Computed values

With PET-OMat-S (machine-learned potential), we obtain for PtCaSiGe2 (I4mm) a formation enthalpy of -0.59 eV per atom.
Calculations on Bi2BeK2Cs2 (R3m) with WC yield a formation enthalpy of -0.28 eV per atom.